{"formula": "formation of RhH₂(NH₂)(PF₃)₃ from RhH(PF₃)₃ and NH₃ by gas-phase oxidative addition", "xc": "ωB97X-D3(BJ)", "Hirshfeld atomic charge on rhodium in reactant 1 [e]": -0.06, "length of the reacting N–H bond in the second reactant [Å]": 1.01, "MBO of the reacting N–H bond in reactant 2": 1.00, "N Hirshfeld charge (reactant 2) [e]": -0.33}